Calculated properties

crystal	symmetry	theory	enthalpy of mixing ΔH$_{mix}$ from the R$\bar{3}$m end members GeBi$_2$Te$_4$ and GeSb$_2$Te$_4$ [meV atom⁻¹]
Ge$_2$BiSb$_3$Te$_8$	Pm	rev-vdW-DF2	0.561